Calculated properties

r2SCAN+U predicts that In₃CrF₆ in Pmn2₁ (remark: the magnetic order is undecided) has a highest magnetic moment on any atom of 2.40 μB, a J_s of 0.19 T and an energy of the lowest non-ferromagnetic order relative to the ferromagnetic state of 0.0 meV per magnetic atom.

r²SCAN gives Sc₃FeGe₃ in C2/m a highest magnetic moment on any atom of 2.27 μB, a J_s of 0.00 T, a magnitude of the spin polarisation of the Fermi-level density of states of 0.00 % and an energy of the lowest non-ferromagnetic order relative to the ferromagnetic state of -44 meV per magnetic atom.